[PBEsol] tetragonal intermetallic Hf₄MnFe₃ in P4/mmm, tetragonal: incompressibility = 184 GPa
[r²SCAN+SOC] tetragonal intermetallic VRh₂Ga in P4/mmm, tetragonal, neutral Ga monovacancy, 32-site supercell, all Δμ = 0 relative to the elemental phases: E_form = 1.93 eV
[MACE-MPA-0 (machine-learned potential)] monoclinic Mg₂Sn₂GeO₈ in C2/m, monoclinic: V/N = 12.2 A^3/atom
[AM05] MgAl2O4 spinel in Fd-3m, Pt substituting for Mg, 1 in 8 (remark: doubtful: it includes the strain energy of another functional's geometry): substitution energy E_sub = 8.63 eV
[PBEsol] monoclinic indium gold antimonide (InAu₅Sb₂) in P2₁/m, monoclinic, Cd at the In position, 1 out of 4: substitution energy E_sub = 0.22 eV
[HSE12] orthorhombic beryllium cadmium oxide (BeCd₂O₃) in Cmc2₁, orthorhombic, (110) facet, 5.0-Å-thick slab: ionization potential (IP) = 6.34 eV
[vdW-DF2] V, (0001)-oriented film, thickness of about 11 Å, with substitution of the outermost V by Nb: work function φ = 3.24 eV
[r²SCAN+rVV10] SrY3Zn4 in P4/mmm, neutral Sr vacancy, 32-atom cell: DOS near EF (about ±0.4 eV) = 0.714 states/eV per atom